DFT results

Within GGA-PBE, VZrC2 [P4/mmm] is found to have an elastic stiffness constant C13 of 106.5 GPa, an elastic stiffness constant C33 of 529.4 GPa, an elastic stiffness constant C44 of 156.8 GPa, a polarization-averaged intraband plasma energy of 4.500 eV, an ω_p (basal plane) of 4.014 eV and a c-axis Drude plasma frequency of 5.342 eV.